Calculated properties

GGA-PBE gives the (110) facet of zinc tin antimonide (I-42d, No. 122) (9.0 Å film) an ionization potential (IP) of 4.53 eV.

GGA-PBE gives Cu2InAlO4 (C2/m) a conduction-band effective mass of 0.50 m0.